CsNa5As2 (space group P3m1); M11; median optical transition energy: 7.608 eV